Computed values

Task: estimate the transition-state theory on optB88-vdW//r²SCAN+rVV10 result for the reaction O-H* + HfCp2Me2 → O-Hf(C5H5)Me2* + CpH (HfCp2Me2 = bis(cyclopentadienyl)dimethylhafnium) on native oxide of tungsten, modeled as amorphous WO3 with 4.1 OH per nm² (cell footprint 1.46 nm², gas pressure set to 10 Pa) (remark: r2SCAN+rVV10 missed its lab check on sticking probabilities; a higher saddle may lie on the way; an unconfirmed saddle; one patch of a glass that a learned potential made; with estimated vibrations).
Answer: log10 of the net rate per site in s⁻¹ at 150 °C, ignoring competing reactions -3.0, log10 of the net rate per site in s⁻¹ at 250 °C, ignoring competing reactions -2.8, log10 of the net rate per site in s⁻¹ at 350 °C, ignoring competing reactions -2.7 and log10 of the net rate per site in s⁻¹ at 450 °C, ignoring competing reactions -2.6

Q: What does PW6B95-D3(BJ)//ωB97X-D3(BJ) give for the gas-phase oxidative addition Ru(cod)(CO)2 + NH3 → RuH(NH2)(cod)(CO)2 (cod: 1,5-cyclooctadiene) (remark: the same calculation in ωB97M-V missed its lab check on transition metals' reaction enthalpies)?
A: The Δ_rH(298 K) is 13.8 kJ mol⁻¹.

Q: What does r²SCAN give for Fd-3m Si with [Bi_Si] = 1.5×10²¹ cm⁻³ (3.12% of lattice sites) (without spin-orbit coupling, periodic arrangement of neutral dopant atoms, undoped bulk r2SCAN cell dimensions) (remark: not checked against measurements)?
A: The calculated host bandgap before doping is 0.779 eV.

Task: estimate the GGA-PBEsol result for polar orthorhombic (Pca21) ZrO2 with La on 6.25% of the cation sites and Ta on 6.25% of the cation sites (stress-free, one quasi-random Zr28La2Ta2O64 cell, uniform polarization reversal with oxygen crossing the cation planes, through Pbcm) (remark: not checked against measurements).
Answer: ΔE_sw (switching barrier) 122.8 meV per formula unit, energy of the polarization-reversed state with respect to the starting state, for a fixed dopant arrangement -0.2 meV per formula unit and P_s along c (ΔP/2) 67.3 μC/cm2

Task: estimate the r²SCAN+rVV10 result for Hf(OEt)4 adsorbed on Si(100)-(2×1), with one H on each dimer atom (associative (non-dissociative) adsorption at 0.42 nm⁻²) (remark: not checked against measurements; counts from the monomer, though the vapour can be largely dimers).
Answer: E_ads (negative for stable adsorption) -0.65 eV

Q: What does r²SCAN give for an O atom (bonded to 4 Zn; 3.27 Å from the defect) at an O vacancy (charge 0; the missing O was bonded to 4 Zn; nearest metals Zn at 1.7 Å, Zn at 1.9 Å, Zn at 2.1 Å, Zn at 2.8 Å and Zn at 2.9 Å) in In-Zn-O in the amorphous phase (In:Zn at. ratio 1:5) (remark: such values missed their lab check; a learned potential made the glass; it may ionize in a larger cell)?
A: The ¹⁷O quadrupole coupling C_Q (eQV_zz/h) is 1.82 MHz and the electric field gradient asymmetry parameter is 0.81.

Task: estimate the LAK on r²SCAN geometries result for an O atom (bonded to 3 In and 1 Ga; 3.51 Å from the defect) at interstitial H (charge +1; as a hydroxyl; nearest metals In at 2.6 Å, Zn at 2.6 Å, In at 2.7 Å, In at 2.8 Å and Ga at 3.2 Å) in non-crystalline In–Ga–Zn oxide with [In]:[Ga]:[Zn] = 4:1:1 (remark: such values missed their lab check; a learned potential made the glass).
Answer: ¹⁷O quadrupole coupling C_Q (eQV_zz/h) -2.70 MHz

Task: estimate the HSE06 on r²SCAN geometries result for an O atom (bonded to 1 In and 2 Ga; 2.90 Å from the defect) at an O vacancy holding one H (charge -1; as H on metal; the missing O was bonded to 2 In and 1 Zn; nearest metals Zn at 1.7 Å, In at 1.7 Å, In at 2.3 Å, Zn at 3.2 Å and In at 3.3 Å) in amorphous InGaZnO4 with a low mass density of 5.53 g cm⁻³ (remark: such values missed their lab check; a learned potential made the glass; metals trap two of the electrons, and in HSE06 such forms are almost never as stable as charge +1).
Answer: ¹⁷O quadrupole coupling C_Q (eQV_zz/h) 4.17 MHz

Task: estimate the PBEsol on r²SCAN+rVV10 geometries result for a free-standing (001) film of 6 cation layers cut from polar orthorhombic (Pca21) ZrO2 (polar axis c, with 1 × (F⁻ added on the positive face and H⁺ added on the negative face) per 27 Å² cell) (remark: not checked against measurements; sensitive to the arrangement of H).
Answer: ΔE_vac (P+ surface minus P− surface) -0.19 eV

Q: What does ωB97X-D3(BJ) give for the gas-phase ligand exchange Pt(acac)2 + BH3 → PtH(acac) + BH2OC(CH3)(CHC(CH3)(O)) (acac: acetylacetonate)?
A: The B–O internuclear separation for the new bond in the second-listed product is 1.53 angstrom, the B-O Mayer BO (bond formed, product 2) is 1.58 and the charge on the boron centre in the second product by Hirshfeld partitioning is 0.06 e.

Q: What does r²SCAN give for Ag(Si) in beta-Si3N4 (ground-state structure at each charge state q) (remark: the supercell may bias an open shell's anisotropy; not checked against measurements)?
A: The lowest principal value of the force dipole tensor at defect charge q = -2, Fermi level at the top of the valence band (positive when it dilates the crystal) is 16.0 eV, the middle of the three eigenvalues of the elastic dipole P, charge state q = -2, Fermi level pinned at the VBM, P > 0 for expansion is 27.6 eV and the maximum eigenvalue of the elastic dipole tensor P_ij for q = -2 and E_F = E_VBM (positive = expansive) is 27.9 eV.

Q: What does HSE06 give for Co on Si's site in 4H-SiC (P63mc) (on the 2b site with 4 C neighbours at a mean 1.89 Å, with the pure elements as reservoirs) (remark: a hybrid suits this metal reservoir poorly; not checked against measurements)?
A: The midgap formation energy is 3.80 eV, the energetically most favorable charge state, Fermi level halfway between VBM and CBM is -1 e, the formation energy at the VBM for charge state +1 is 3.33 eV, the formation energy at the VBM for charge state 0 is 4.20 eV, the formation energy at the VBM for charge state -1 is 5.37 eV and the formation energy at the VBM for charge state -2 is 7.21 eV.

Task: estimate the r²SCAN+rVV10 result for the etch step O2(g) → 2 O (each on 3 W) (O2 breaking its O-O bond) on bare tungsten (110) facet (surface area of 1.13 nm² per cell) (remark: not checked against measurements).
Answer: energy of adsorption before the reaction step (negative if bound) -1.39 eV and reaction energy relative to the separated reactants -8.95 eV

Q: What does r²SCAN + transition-state theory with r²SCAN vibrations give for Rh(i) in RhSi (P2_13) (remark: this method missed its lab check on diffusion in compounds)?
A: The log₁₀ of the defect's own diffusivity (cm²/s, not multiplied by defect concentration) at 300 °C is -11.7.

Q: What does transition-state theory on rev-vdW-DF2//r²SCAN+rVV10 give for the reaction SiH2Cl2(g) → SiH2Cl* + Cl* (dissociative adsorption; SiH2Cl goes to the As atom and Cl to the Si atom) at the two atoms of one dimer (bare Si and bare As) on H-terminated Si(001)-(2×1) except at the reaction site (A = 2.36 nm² per surface cell) (remark: r2SCAN+rVV10 missed its lab check on barriers; a barrierless path may exist; a lower path may exist)?
A: The log10 of the rate constant in s⁻¹ from the adsorbed state at 800 °C is 9.0.

Q: What does r²SCAN+rVV10//PBE0-D3(BJ) give for the gas-phase reaction Al(C2H5)2F → Al(C2H5)(CH2)F + CH3 (remark: not checked against measurements)?
A: The Δ_rH(298 K) is 312.5 kJ mol⁻¹.

Q: What does optB88-vdW//rev-vdW-DF2 give for the reaction C2H5* + O* → C2H4* + OH* on Ir(211) (remark: the same calculation in rev-vdW-DF2 missed its lab check)?
A: The reaction barrier referenced to the separately adsorbed reactants is 1.51 eV.

Q: What does harmonic transition-state theory on r²SCAN+rVV10//rev-vdW-DF2 give for the reaction RuCl4* + B* → RuCl3* + BCl* on Ru(0001) (remark: the same calculation in rev-vdW-DF2 missed its lab check on barriers; the saddle is only one stage's, and another may be higher; DFT didn't follow the whole path)?
A: The common logarithm of the rate constant of the forward reaction in s⁻¹ per site, at 200 °C and unit coverages is 5.3, the common logarithm of the rate constant of the forward reaction in s⁻¹ per site, at 300 °C and unit coverages is 6.6, the common logarithm of the rate constant of the forward reaction in s⁻¹ per site, at 400 °C and unit coverages is 7.5 and the log10 of the reverse reaction rate per site in s⁻¹ at unit coverages and 300 °C is 9.6.

Task: estimate the ωB97M-V//r²SCAN+rVV10 result for the etch reaction YF3(s) + 3 C2H6(g) → Y(C2H5)3(g) + 3 HF(g) of YF3 (bulk) (Pnma) (remark: only r2SCAN+rVV10 has a lab check's verdict).
Answer: net reaction energy per atom removed 13.01 eV

Q: What does transition-state theory on optB88-vdW//r²SCAN+rVV10 give for the reaction SiMe3(NMe2) → SiMe3* + NMe2* (opening one of the surface's Si-O bonds; SiMe3(NMe2) = (dimethylamino)trimethylsilane) on low-cristobalite SiO2(101) carrying 4.9 Si-H moieties per nm² (cell footprint 1.63 nm², gas pressure set to 10 Pa) (remark: r2SCAN+rVV10 missed its lab check on sticking probabilities; the product can fall back, so it assumes a further step that takes 1 s; with estimated vibrations)?
A: The log10 of the net rate per site in s⁻¹ at 150 °C, ignoring competing reactions is -25.6, the log10 of the net rate per site in s⁻¹ at 250 °C, ignoring competing reactions is -23.8, the log10 of the net rate per site in s⁻¹ at 350 °C, ignoring competing reactions is -22.5 and the log10 of the net rate per site in s⁻¹ at 450 °C, ignoring competing reactions is -21.6.

Q: What does r²SCAN with HSE06 band edges give for H(O) in alpha-NbO2 (I4_1/a) (Wyckoff position 16f, coordinated by 3 Nb at 2.04 Å on average, all Δμ = 0) (remark: a lower state may be missing; not checked against measurements)?
A: The midgap formation energy is 4.42 eV and the energetically most favorable charge state, Fermi level halfway between VBM and CBM is 1 e.

Task: estimate the GGA-PBEsol result for Al-doped rutile TiO2 with 2 Al replacing Ti and 1 O vacancy per 8 formula units (pseudomorphic (110) film on MoO2, lowest-energy arrangement identified, space group P1, parent rutile axes, a ≤ b) (remark: not checked against measurements).
Answer: lattice parameter along the a axis 4.721 angstrom, unit-cell edge length b 4.730 angstrom, lattice parameter c 2.774 angstrom, V per formula unit 30.96 Å^3 and largest absolute difference between a cell angle and 90° 1.0 °

Task: estimate the r²SCAN result for wz-Zn0.67Mg0.33O with Zr and compensating vacancies on 2.08% and 2.08% of the cation lattice sites, respectively (zero stress, one Zn30Mg16ZrO48 special quasirandom structure (SQS), single-domain) (remark: not checked against measurements).
Answer: second-order elastic constant C11 196 GPa, second-order elastic constant C12 116 GPa, second-order elastic constant C13 101 GPa, second-order elastic constant C33 146 GPa and second-order elastic constant C44 44 GPa

Task: estimate the PBE0-D3(BJ)//ωB97X-D3(BJ) result for the gas-phase formation of Ga(CH3)2Cl and CH4 from Ga(CH3)3 and HCl by protonolysis (remark: the same calculation in ωB97M-V missed its lab check on activation energies).
Answer: H(TS) − H(separated reactants) at 298 K on the singlet (S = 0) surface 2.6 kJ mol⁻¹